DFT results

* BaCuO2 (barium copper oxide) [P42/mmc]: r2SCAN linear response, Monte Carlo Néel temperature by linear response 286 K
* Li2Fe2Ru2O9 (lithium iron ruthenium oxide) [P-3c1], transition: Néel: r2SCAN linear response, Monte Carlo Néel temperature by linear response 846 K
* YRuO4 [P21/c]: r2SCAN linear response, Monte Carlo Néel temperature by linear response 229 K
* Ca4Nd4Cu3Al2O16 [I4/mmm]: r2SCAN linear response, Monte Carlo Néel temperature by linear response 294 K